First-principles data

RhCuAl6 (Fm-3m) by TM (remark: doubtful) -> DOS within ~0.2 eV of EF 0.392 states/eV per atom
VCo3Al2 (P4/mmm), in the ZrCo3Al2 lattice by mBEEF -> DOS within ~0.2 eV of EF 0.512 states/eV per atom, spin polarization near the Fermi level 56.91 %, highest spin moment of any atom 1.282 μ_B
CaLa2Ga3 (P4/mmm), uniaxial [001] strain of +2.4%, laterally clamped by DFT (LDA) -> DOS within ~0.2 eV of EF 0.819 states/eV per atom
CsSn4Bi3 (P4/mmm) by r2SCAN+SOC -> DOS within ~0.2 eV of EF 0.431 states/eV per atom
La4Sc (I4/m) by r2SCAN+SOC -> DOS within ~0.2 eV of EF 1.486 states/eV per atom
TiRhCu (C2/c), +4.5% biaxial strain in the (010) plane, other dimensions held by BLYP -> DOS within ~0.2 eV of EF 0.632 states/eV per atom, E(ε) − E(0) 59.03 meV per atom, average in-plane stress (tensile positive) 12.50 GPa
BaPdLi2 (R-3m), in the BaPdAg2 lattice by DFT-r2SCAN -> DOS within ~0.2 eV of EF 0.575 states/eV per atom, mean Fermi velocity ⟨vF⟩ 3.754 10⁵ m/s, direction-averaged Drude plasma frequency 3.251 eV, Drude ħω_p (ab-plane component) 3.317 eV, ωp ∥ c 3.114 eV, orientation-averaged ρλ product 24.71 10⁻¹⁶ Ω m²
V2GaC (R3m), in the Ta2GaC lattice by r2SCAN+SOC -> DOS within ~0.2 eV of EF 0.692 states/eV per atom, mean Fermi velocity ⟨vF⟩ 2.537 10⁵ m/s
Al3CoNi2 (P4/mmm) by DFT-r2SCAN -> DOS within ~0.2 eV of EF 0.437 states/eV per atom
Y3ZnAl3Si2 (P-62m) by MS-PBEl -> DOS within ~0.2 eV of EF 0.379 states/eV per atom
Au3AsTe4 (I-42m), ε_biax = +2.25% in the (001) plane by v2-sregTM -> DOS within ~0.2 eV of EF 0.455 states/eV per atom
GeP (germanium phosphide) (R-3m) by rev-vdW-DF2 -> DOS within ~0.2 eV of EF 0.079 states/eV per atom
ordered W0.8Mo0.2N (P-6m2) by WC -> DOS within ~0.2 eV of EF 0.547 states/eV per atom
Mg2Hf2AsP3 (Pm), pressurized to 1.5 GPa by DFT-HSE06 -> DOS within ~0.2 eV of EF 0.100 states/eV per atom
CaTiSb2 (R3m) by AM05 -> DOS within ~0.2 eV of EF 0.441 states/eV per atom, mean Fermi velocity ⟨vF⟩ 3.871 10⁵ m/s
MgRhCuGa (Pmmm) by HISS (remark: doubtful: it relaxed to a cell whose proportions differ from the given one's by over 8%) -> DOS within ~0.2 eV of EF 0.289 states/eV per atom, mean Fermi velocity ⟨vF⟩ 9.229 10⁵ m/s
TaAl2 (P4/nmm) by mBEEF -> DOS within ~0.2 eV of EF 0.784 states/eV per atom
TlTeS (Cmcm), pressurized to 4.5 GPa by DFT-HSE06 (remark: doubtful: it relaxed to a cell whose proportions differ from the given one's by over 8%) -> DOS within ~0.2 eV of EF 0.124 states/eV per atom
Hf2Pt3Al (R-3m) by DFT-PBEsol -> DOS within ~0.2 eV of EF 0.895 states/eV per atom, G_VRH 84.93 GPa, aggregate Young's modulus Y (VRH) 224.9 GPa, elastic stiffness constant C11 406.2 GPa, elastic stiffness constant C12 133.0 GPa, elastic stiffness constant C13 113.7 GPa
Ta5Rh (P4/mmm), ε_biax = +1% in the (001) plane by DFT-r2SCAN -> DOS within ~0.2 eV of EF 0.787 states/eV per atom, E(ε) − E(0) 3.408 meV per atom, average in-plane stress (tensile positive) 3.144 GPa
TaNiSi (P-62m), in the ZrNiSi lattice by WC -> DOS within ~0.2 eV of EF 0.856 states/eV per atom
Sc3TiAu4 (P4/mmm) by AM05 -> DOS within ~0.2 eV of EF 0.916 states/eV per atom, spin polarization near the Fermi level 9.74 %, highest spin moment of any atom 0.743 μ_B
Ni2Si (dinickel silicide) (P-62m) by r2SCAN+rVV10 -> DOS within ~0.2 eV of EF 0.370 states/eV per atom
D022-TiGa3 (I4/mmm) by DFT (LDA) -> DOS within ~0.2 eV of EF 0.346 states/eV per atom, mean Fermi velocity ⟨vF⟩ 5.644 10⁵ m/s
RhGa (Pm-3m), on the lattice of CoGa by HISS -> DOS within ~0.2 eV of EF 0.166 states/eV per atom, mean Fermi velocity ⟨vF⟩ 8.234 10⁵ m/s
Ba2CuZnGe2 (P-6m2) by TM -> DOS within ~0.2 eV of EF 0.478 states/eV per atom
MgYPt4 (F-43m), in the MgYNi4 lattice by WC -> DOS within ~0.2 eV of EF 0.371 states/eV per atom
Ag5Al (P4/mmm), pressurized to 6 GPa by WC -> DOS within ~0.2 eV of EF 0.283 states/eV per atom
ZrGa2 (P6/mmm) by rMS-RPBEl -> DOS within ~0.2 eV of EF 0.182 states/eV per atom
SrCa3Ge4 (Cm), +2% uniaxial strain along [100], other dimensions held by OFR2 -> DOS within ~0.2 eV of EF 0.385 states/eV per atom
Ga2AlN2P (P3m1) by mTASK -> DOS within ~0.2 eV of EF 0.041 states/eV per atom
ordered W0.625Mo0.375 (P4/mmm) by DFT-PBEsol -> DOS within ~0.2 eV of EF 0.485 states/eV per atom